paramelaconite (Cu4O3), Cl_{O} (site 1 of 2), substituted fraction x = 1/12
functional: BEEF-vdW
remark: doubtful: it includes the strain energy of another functional's geometry
substitution energy: 1.85 eV

KLaTi2O6 (No. 123), Sb_{Ti}, substituted fraction x = 1/8
functional: DFT (r2SCAN)
remark: doubtful: two programs disagree under PBEsol
substitution energy: 6.46 eV

Cd5ZnS4Te2 (No. 156), Br_{Te} (site 2 of 2), substituted fraction x = 1/8
functional: AM05
remark: doubtful: it includes the strain energy of another functional's geometry
substitution energy: -0.12 eV

Sc3AgIn2 (No. 164), Au_{Ag}, substituted fraction x = 1/6
functional: MS-PBEl
remark: doubtful: it includes the strain energy of another functional's geometry
substitution energy: -0.95 eV

stannite Cu2HgSnSe4, Fe_{Sn}, substituted fraction x = 1/4
functional: MACE-MPA-0 (machine-learned potential)
substitution energy: 0.88 eV

Mn2ZnC (No. 166), Ge_{C}, substituted fraction x = 1/7
functional: hybrid DFT (HSE06)
substitution energy: 1.87 eV

SrAgSi (P63/mmc), Ba substituting for Sr, 1 in 8
functional: r2SCAN+SOC
remark: doubtful: it includes the strain energy of another functional's geometry
substitution energy: 0.14 eV

SbN2F5 (No. 71), As_{N}, substituted fraction x = 1/8
functional: r2SCAN+D3(BJ)-ATM
substitution energy: 2.86 eV

Hf5Mo5Ge6 (No. 150), Si_{Ge} (next to 2 Ge, 5 Hf and 4 Mo), substituted fraction x = 1/12
functional: SG4
remark: doubtful: it includes the strain energy of another functional's geometry
substitution energy: -0.44 eV

AgIn3Sn2S8 (No. 160), P_{Sn} (6-fold site), substituted fraction x = 1/4
functional: PET-OMAD-S (machine-learned potential)
substitution energy: 1.09 eV

MgSc2GeO6 (R3), Y substituting for Sc (site 1 of 2), 1 in 14
functional: hybrid DFT (HSE06)
substitution energy: 0.42 eV

La2Pd4Ga3Si (No. 21), Cd_{Ga} (4-fold site), substituted fraction x = 1/9
functional: PET-OMAD-S (machine-learned potential)
substitution energy: 0.63 eV